dried a-SiO$_2$ with strained, exposed Si atoms and 1.4 free OH groups per nm², O atom (bonded to H and C) of intact adsorbed HCOOH, surface coverage 0.69 nm⁻²; HSE06 ΔSCF on r2SCAN+rVV10 geometries (remark: not checked against measurements; one small patch, and a learned potential made the glass; the surface is metastable, as it has a lower form; at best metastable, as a reacted form is lower; less sure, as electrons probably drifted into a level that the hole pulls down); ΔE$_B$(O 1s) referenced to gas-phase HCOOH (O bonded to H and C) 1.96 eV
pristine am-InGaZnO$_4$ surface, O atom (bonded to Ru, and to In of the surface) of intact adsorbed RuO4, surface coverage 0.86 nm⁻²; r2SCAN ΔSCF on r2SCAN+rVV10 geometries (remark: its lab check passed, but had no case like this; one small patch, and a learned potential made the glass); initial-state contribution to the substrate-referenced oxygen 1s binding-energy shift 1.44 eV